Formula	Symmetry	System	Theory	Result
sodium oxide	Fm$\bar{3}$m	at 7.5 GPa	DFT (PBEsol)	modulus of rigidity (Hill average) 39.51 GPa; Hill Young's modulus E$_{H}$ 101.7 GPa; c$_{11}$ 142.3 GPa; c$_{12}$ 48.53 GPa; c$_{44}$ 35.24 GPa
TiRhAl$_{2}$	P4/mmm	-	MACE-MPA-0 (machine-learned potential)	modulus of rigidity (Hill average) 54.96 GPa; Hill Young's modulus E$_{H}$ 147.6 GPa; c$_{11}$ 200.2 GPa; c$_{12}$ 119.0 GPa; c$_{13}$ 145.6 GPa; c$_{33}$ 189.2 GPa